First-principles data

crystal, case, theory, permanent dipole moment [D]
gaseous Al(tBu)2, name: bis(tert-butyl)aluminium, ωB97M-V without VV10//ωB97X-D3(BJ), 0.30